| Formula | Space group | System | Method | Remark | Result |
|---|---|---|---|---|---|
| monoclinic Ti2WSi2Ge4 | C2 | +0.8% uniaxial strain along [010] | MACE-MPA-0 (machine-learned potential) | - | strain energy E_s 0.705 meV atom⁻¹; uniaxial stress σ (positive in tension) 1.854 GPa |
| trigonal SnSi2CGe2 | P3m1 | -3% uniaxial strain along [0001] | PET-OMat-S (machine-learned potential) | - | strain energy E_s 6.958 meV atom⁻¹; uniaxial stress σ (positive in tension) -3.914 GPa |
| monoclinic Fe3Ni2 | C2/m | +1.2% biaxial strain in the (100) plane | EAM (force field) | doubtful: this method may have relaxed the cell to another structure than the given one | strain energy E_s 2.600 meV atom⁻¹; mean in-plane normal stress in the tension-positive convention 3.178 GPa |
| rhombohedral Sb2SSeTe | R3m | -2.25% biaxial strain in the (0001) plane, other dimensions held | r2SCAN+rVV10 | - | strain energy E_s 11.11 meV atom⁻¹; mean in-plane normal stress in the tension-positive convention -2.923 GPa |
| orthorhombic Ga3AlP4 | Amm2 | -2% biaxial strain in the (001) plane | GFN1-xTB (tight binding) | - | strain energy E_s 6.161 meV atom⁻¹; mean in-plane normal stress in the tension-positive convention -2.283 GPa |
| 2H-SiC | P6_3mc | -1.5% uniaxial strain along [11-20] | Tersoff (force field) | - | strain energy E_s 3.320 meV atom⁻¹; uniaxial stress σ (positive in tension) -6.844 GPa |
| rhombohedral CdZn4S5 | R3m | -1.2% biaxial strain in the (10-10) plane | MACE-MPA-0 (machine-learned potential) | - | strain energy E_s 2.212 meV atom⁻¹; mean in-plane normal stress in the tension-positive convention -1.393 GPa |
| trigonal Hg5Zn3S7Se | P3m1 | -1.5% biaxial strain in the (11-20) plane | PET-MAD-S 1.6 (machine-learned potential) | - | strain energy E_s 2.828 meV atom⁻¹; mean in-plane normal stress in the tension-positive convention -1.250 GPa |
| orthorhombic GeSi2O6 | C222 | -0.5% biaxial strain in the (001) plane | DFT-LDA | - | strain energy E_s 0.322 meV atom⁻¹; mean in-plane normal stress in the tension-positive convention -0.559 GPa |
| trigonal Al2SeS | P3m1 | +4.5% biaxial strain in the (0001) plane | PET-OMAD-S+D3(BJ) (machine-learned potential) | - | strain energy E_s 29.53 meV atom⁻¹; mean in-plane normal stress in the tension-positive convention 4.495 GPa |
| hexagonal ZnS | P6_3mc | -0.8% biaxial strain in the (0001) plane | PET-MAD-S 1.6+D3(BJ) (machine-learned potential) | - | strain energy E_s 1.230 meV atom⁻¹; mean in-plane normal stress in the tension-positive convention -1.292 GPa |
| LiAg3Cl2Br2 | P4mm | +2% uniaxial strain along [100] | GFN1-xTB (tight binding) | - | strain energy E_s 0.521 meV atom⁻¹; uniaxial stress σ (positive in tension) 0.370 GPa |
| rhombohedral GaAl4As5 | R3m | +1% biaxial strain in the (11-20) plane | GFN1-xTB (tight binding) | - | strain energy E_s 1.621 meV atom⁻¹; mean in-plane normal stress in the tension-positive convention 1.168 GPa |
| tetragonal AuAg9InSn | P4mm | +2% uniaxial strain along [001], other dimensions held | PET-OMAD-S (machine-learned potential) | - | strain energy E_s 2.748 meV atom⁻¹; uniaxial stress σ (positive in tension) 2.458 GPa |
| BiGe2SbS5 | - | sheet, +1.5% biaxial strain in its plane | r2SCAN meta-GGA | - | strain energy E_s 3.701 meV atom⁻¹; avg. in-plane σ_2D (tension > 0) 2.617 N/m |
| zincblende BeO | - | +1.6% biaxial strain in the (111) plane, other dimensions held | r2SCAN meta-GGA | - | strain energy E_s 5.766 meV atom⁻¹; mean in-plane normal stress in the tension-positive convention 8.487 GPa |
| tetragonal PtPdAu6 | P4/mmm | +2.4% biaxial strain in the (001) plane, other dimensions held | MACE-MPA-0 (machine-learned potential) | - | strain energy E_s 17.64 meV atom⁻¹; mean in-plane normal stress in the tension-positive convention 6.313 GPa |
| Sn2GeSiO8 | Pmmm | -1% biaxial strain in the (100) plane | rigid-ion Morse (force field) | - | strain energy E_s 2.974 meV atom⁻¹; mean in-plane normal stress in the tension-positive convention -4.643 GPa |
| ScInGa2O6 | Cm | -1% biaxial strain in the (001) plane | DFT (PBE) | - | strain energy E_s 1.785 meV atom⁻¹; mean in-plane normal stress in the tension-positive convention -2.020 GPa |
| α-LiAlO2 | R-3m | +0.5% biaxial strain in the (0001) plane | DFT (PBEsol) | - | strain energy E_s 0.490 meV atom⁻¹; mean in-plane normal stress in the tension-positive convention 2.424 GPa |
| rhombohedral CdHgSTe | R3m | -1.5% biaxial strain in the (0001) plane | DFT (PBE) | - | strain energy E_s 3.108 meV atom⁻¹; mean in-plane normal stress in the tension-positive convention -1.074 GPa |
| trigonal Al2PBi | P3m1 | +2.4% biaxial strain in the (11-20) plane, other dimensions held | DFT (PBEsol) | - | strain energy E_s 12.22 meV atom⁻¹; mean in-plane normal stress in the tension-positive convention 2.988 GPa |
| orthorhombic PtAgPb | Imma | +2.25% shear strain between [010] and [100] | PET-OMat-S (machine-learned potential) | - | strain energy E_s 0.523 meV atom⁻¹; shear stress 0.383 GPa |
| monoclinic SiGe | Cm | -1.5% uniaxial strain along [100] | DFT (PBEsol) | - | strain energy E_s 2.632 meV atom⁻¹; uniaxial stress σ (positive in tension) -2.422 GPa |
| GeSiCSn | P3m1 | +2.4% biaxial strain in the (0001) plane | PET-MAD-S 1.6 (machine-learned potential) | - | strain energy E_s 14.08 meV atom⁻¹; mean in-plane normal stress in the tension-positive convention 4.899 GPa |
| cubic Cs2SnI6 | Fm-3m | -3% biaxial strain in the (001) plane | PET-MAD-S 1.6+D3(BJ) (machine-learned potential) | - | strain energy E_s 5.356 meV atom⁻¹; mean in-plane normal stress in the tension-positive convention -0.763 GPa |
| rhombohedral PbSi5N8 | R-3m | +4.5% biaxial strain in the (0001) plane | GFN1-xTB (tight binding) | - | strain energy E_s 51.89 meV atom⁻¹; mean in-plane normal stress in the tension-positive convention 17.66 GPa |
| Ba4BiSb | I4mm | -3% biaxial strain in the (001) plane | AM05 | - | strain energy E_s 12.39 meV atom⁻¹; mean in-plane normal stress in the tension-positive convention -1.583 GPa |
| tetragonal Co3Cu | I4/mmm | +1.6% biaxial strain in the (110) plane, other dimensions held | PET-OMat-S (machine-learned potential) | - | strain energy E_s 7.396 meV atom⁻¹; mean in-plane normal stress in the tension-positive convention 6.480 GPa |
| monoclinic HfZrO4 | Pc | -2% uniaxial strain along [010] | AM05 | - | strain energy E_s 4.403 meV atom⁻¹; uniaxial stress σ (positive in tension) -6.046 GPa |
| monoclinic PtNiGeSi | Pm | -2.4% biaxial strain in the (001) plane | PET-MAD-S 1.6 (machine-learned potential) | - | strain energy E_s 12.68 meV atom⁻¹; mean in-plane normal stress in the tension-positive convention -6.038 GPa |
| tetragonal BaSrHf2O6 | P4/mmm | +1.6% biaxial strain in the (110) plane, other dimensions held | PET-OMAD-S (machine-learned potential) | - | strain energy E_s 8.430 meV atom⁻¹; mean in-plane normal stress in the tension-positive convention 5.793 GPa |